Calculated properties

SiOCH, modeled as methylated amorphous SiO$_{2}$ with 2.8 Si-CH$_{3}$ and 1.4 OH per nm², reaction OH* + CF3COOH → O2CCF3* + H2O, surface cell area 1.45 nm² by optB88-vdW//r2SCAN+rVV10 (remark: r2SCAN+rVV10 missed its lab check on barriers; one patch of a glass that a learned potential made; the slab may have a lower form) → activation barrier (from the adsorbed state) 1.03 eV, transition-state energy (relative to the separated reactants) 0.15 eV
dimer-reconstructed Si(100)-(2×1) surface with each dimer atom capped by one H, etch step (*Ge)2(*GeH)SiH + HCl(g) → (*Ge)(*GeH)SiHCl + *GeH (HCl breaking the Si-Ge back bond; Ge in place of three of the site's Si neighbours), 1.18 nm² supercell by ωB97M-V//r2SCAN+rVV10 (remark: r2SCAN+rVV10 missed its lab check on barriers; a lower path may exist; other bonds change too) → activation barrier (from the adsorbed state) 1.41 eV, transition-state energy (relative to the separated reactants) 1.22 eV, overall barrier (largest rise from any state to a later one) 1.42 eV